cubic Sr<sub>2</sub>TiRuO<sub>6</sub> in Fm-3m by MACE-MPA-0 (machine-learned potential) → volume 12.5 Å³/atom
trigonal V<sub>4</sub>Ga<sub>2</sub>CN in P-3m1 by DFT (PBEsol) → volume 11.5 Å³/atom
Ga4Al3PAs6 in R3m, -3% uniaxial strain along [0001] by DFT (r2SCAN) → energy relative to the unstrained cell 9.291 meV/atom, uniaxial stress, positive in tension -4.412 GPa
tetragonal Ir<sub>4</sub>NiAu in P4/mmm by DFT (r2SCAN) → volume 14.2 Å³/atom
orthorhombic hafnium zirconate (HfZrO<sub>4</sub>) in Cmmm, ε<sub>biax</sub> = +1.5% in the (100) plane by PBE0 → theoretical smallest direct gap 5.972 eV
Nb4VMo in P-3m1 by DFT (PBEsol) (remark: without LO-TO splitting) → highest zone-center phonon frequency 246 cm-1
monoclinic Tl<sub>3</sub>TeBr in C2/m, ε<sub>biax</sub> = +3% in the (100) plane by SevenNet-l3i5 (machine-learned potential) (remark: without LO-TO splitting) → highest zone-center phonon frequency 89 cm-1
monoclinic Ba<sub>2</sub>N<sub>2</sub>F in C2/c, ε<sub>biax</sub> = +1% in the (001) plane by hybrid DFT (HSE06) (remark: doubtful: a missing or small moment may come from starting with too little spin, or none) → theoretical band gap 0.00 eV
monoclinic MnCo<sub>2</sub>Ni<sub>2</sub> in C2/m by DFT (r2SCAN) (remark: doubtful) → volume 11.3 Å³/atom
Pb2SeTe in Pmm2, +2.4% uniaxial strain along [010], other dimensions held by HISS → lowest optical phonon at the zone centre (negative if imaginary) -61.70 cm⁻¹
B2 CoAl in Pm-3m, +2% biaxial strain in the (111) plane by MACE-MPA-0 (machine-learned potential) → volume 11.9 Å³/atom
half-Heusler NbIrSn, ε<sub>biax</sub> = -0.8% in the (001) plane by DFT (PBEsol) → energy relative to the unstrained cell 2.480 meV/atom, mean in-plane stress, positive in tension -2.265 GPa
rhombohedral Cr<sub>3</sub>Co<sub>4</sub>Zn in R-3m by MACE-MPA-0 (machine-learned potential) → shear modulus (Hill average) 45.24 GPa, Young's modulus (Hill average) 124.3 GPa, elastic constant C11 291.8 GPa, elastic constant C12 117.9 GPa, elastic constant C13 85.27 GPa, elastic constant C33 324.1 GPa
Mg2Cd2HgTe5 in R3m, -3.6% biaxial strain in the (0001) plane by DFT (PBEsol) (remark: without LO-TO splitting) → highest zone-center phonon frequency 286 cm-1
tetragonal BaSnN<sub>2</sub> in P4/nmm by hybrid DFT (HSE06) → theoretical band gap 1.02 eV
rhombohedral GaAl<sub>3</sub>Sb<sub>3</sub>As in R3m by MACE-MPA-0 (machine-learned potential) → shear modulus (Hill average) 26.17 GPa, Young's modulus (Hill average) 67.71 GPa, elastic constant C11 94.20 GPa, elastic constant C12 36.11 GPa, elastic constant C13 31.88 GPa, elastic constant C33 104.9 GPa
tetragonal UNI in P4/nmm by r²SCAN+D3(BJ) → formation energy -1.75 eV/atom
rhombohedral Sb<sub>3</sub>S<sub>2</sub> in R-3m by DFT (PBEsol) → formation energy -0.10 eV/atom
ScAl5N6 in P3m1 by PET-MAD-S 1.6 (machine-learned potential) → volume 11.1 Å³/atom
tetragonal SbSO in I4/mmm by WC → density of states within about 0.4 eV of the Fermi level 0.124 states/eV per atom
tetragonal Sc<sub>3</sub>Ir<sub>2</sub>Cu in P4/mmm by PET-OMAD-S (machine-learned potential) (remark: without LO-TO splitting) → highest zone-center phonon frequency 299 cm-1
KIrS2 in P3m1 by DFT (PBEsol) (remark: doubtful: the cell is unstable against strain in DFT) → elastic constant C11 148.0 GPa, elastic constant C12 54.11 GPa, elastic constant C13 40.03 GPa, elastic constant C33 103.7 GPa, elastic constant C44 -25.64 GPa
orthorhombic Cs<sub>2</sub>AuAs in Cmcm, ε<sub>biax</sub> = -1.5% in the (001) plane by DFT (PBEsol) → energy relative to the unstrained cell 1.912 meV/atom, mean in-plane stress, positive in tension -0.597 GPa
tetragonal TbSF in P4/nmm by WC → net magnetic moment 2.00 μB/atom
HfTiSi in P-62m by DFT (r2SCAN) → phonon-limited resistivity at 300 K 27.6 μΩ cm
monoclinic Cd<sub>3</sub>ZnSe<sub>3</sub>Te in Cm, ε = +1.5% along [100], all other strain components zero by DFT (r2SCAN) → energy relative to the unstrained cell 1.560 meV/atom, uniaxial stress, positive in tension 1.149 GPa
tetragonal InGa<sub>3</sub>P<sub>2</sub>Sb<sub>2</sub> in P-4m2, ε<sub>biax</sub> = -1% in the (001) plane by DFT (r2SCAN) → energy relative to the unstrained cell 1.688 meV/atom, mean in-plane stress, positive in tension -1.064 GPa
tetragonal LaAu<sub>2</sub>ZnSi in I-4m2 by hybrid DFT (HSE06) → density of states within about 0.2 eV of the Fermi level 0.336 states/eV per atom
orthorhombic LiHTe in Ama2 by optPBE-vdW (remark: without LO-TO splitting) → highest zone-center phonon frequency 1986 cm-1
Sr2AuAs in R-3m by DFT (PBEsol) → lowest optical phonon at the zone centre (negative if imaginary) 62.56 cm⁻¹
hexagonal HfTaAsP in P6<sub>3</sub>mc by DFT (PBEsol) → lowest optical phonon at the zone centre (negative if imaginary) 80.01 cm⁻¹
hexagonal La<sub>2</sub>PtPdP<sub>2</sub> in P-6m2 by hybrid DFT (HSE06) → formation energy -1.56 eV/atom